Calculated properties

With DFT (r2SCAN), we obtain for the CoCuSn₂(101̄0) surface [P3̄m1] (film thickness 6.9 Å) an avg. NN distance rNN of 2.496 Å, a separation of the film's two opposite outermost atomic planes of 5.410 Å and a shortest interatomic distance d_min of 2.480 Å.
With DFT (r2SCAN), we obtain for the Y₂PdAuAl₄(010) surface [Amm2] (film thickness 10.9 Å) an avg. NN distance rNN of 2.677 Å, a separation of the film's two opposite outermost atomic planes of 8.903 Å and a shortest interatomic distance d_min of 2.562 Å.
With DFT-PBEsol, we obtain for the DyCu₂Si₂(100) surface [I4/mmm] (film thickness 5.9 Å) an avg. NN distance rNN of 2.457 Å, a separation of the film's two opposite outermost atomic planes of 4.204 Å and a shortest interatomic distance d_min of 2.308 Å.
Calculations on a film, in (101) orientation, of LaSc₅Zn₄ (roughly 10 angstroms thick, using the ordered phase's crystallographic axes, outermost scandium atoms replaced by magnesium) with DFT-PBEsol yield an avg. NN distance rNN of 2.856 Å, a thickness excluding van der Waals radii of 8.742 Å and a first-neighbor distance from a substitutional site to the film's host atoms of 2.804 Å.
Calculations on the Y₅N(112̄0) surface [R3̄m] (film thickness 3.5 Å) with DFT (r2SCAN) yield an avg. NN distance rNN of 2.788 Å, a separation of the film's two opposite outermost atomic planes of 2.045 Å and a shortest interatomic distance d_min of 2.200 Å.
Calculations on the (110) surface of YLuS3 [Cmcm] (14.3 Å film) with hybrid DFT (HSE06) yield an avg. NN distance rNN of 2.612 Å, a separation of the film's two opposite outermost atomic planes of 13.37 Å and a shortest interatomic distance d_min of 2.538 Å.
Calculations on the ScPtNiGa(101̄0) surface [P6₃mc] (film thickness 7.2 Å) with DFT (r2SCAN) yield an avg. NN distance rNN of 2.492 Å, a separation of the film's two opposite outermost atomic planes of 5.800 Å and a shortest interatomic distance d_min of 2.371 Å.
Calculations on the Cr₃Rh₇(100) surface [C2/m] (film thickness 13.2 Å) with DFT-PBEsol (remark: not the ground state) yield an avg. NN distance rNN of 2.556 Å, a separation of the film's two opposite outermost atomic planes of 11.72 Å and a shortest interatomic distance d_min of 2.507 Å.